Q: What does PBE+D3(BJ) give for cubic LaAlO3 (No. 221) (+1.5% strain applied along the [110] axis)?
A: The hole eff. mass (directional harmonic avg.) is 0.862 m_0, the E_strain is 2.635 meV per atom and the uniaxial stress (tension positive) is 5.110 GPa.

Q: What does PBE give for Al2AsSb (P3m1)?
A: The hole eff. mass (directional harmonic avg.) is 0.228 m_0, the G_Hill is 33.20 GPa, the Young's modulus (Voigt–Reuss–Hill average) is 83.12 GPa, the C11 is 103.8 GPa and the C12 is 35.63 GPa.

Q: What does PBEsol+D3(BJ) give for Al3P2As (P3m1)?
A: The hole eff. mass (directional harmonic avg.) is 0.312 m_0, the G_Hill is 43.35 GPa, the Young's modulus (Voigt–Reuss–Hill average) is 111.4 GPa, the C11 is 152.9 GPa and the C12 is 57.45 GPa.

Task: estimate the LDA result for trigonal CsNaSnF6 (No. 156) (remark: doubtful).
Answer: hole eff. mass (directional harmonic avg.) 6.065 m_0

Task: estimate the LDA+U result for HfZrGe2O8 (Cm).
Answer: hole eff. mass (directional harmonic avg.) 2.671 m_0

Q: What does PBEsol give for SnSiC2 (P3m1) (-3% uniaxial strain along [0001], other dimensions held)?
A: The hole eff. mass (directional harmonic avg.) is 0.497 m_0, the E_strain is 16.27 meV per atom and the uniaxial stress (tension positive) is -13.23 GPa.

Task: estimate the GFN1-xTB (tight binding) result for monoclinic PbSi2N4 (No. 9) (remark: doubtful).
Answer: hole eff. mass (directional harmonic avg.) 3.272 m_0

Q: What does GLLB-SC give for tetragonal CdTeMoO6 (No. 113) ((001)-plane biaxial strain: -3%)?
A: The hole eff. mass (directional harmonic avg.) is 3.302 m_0.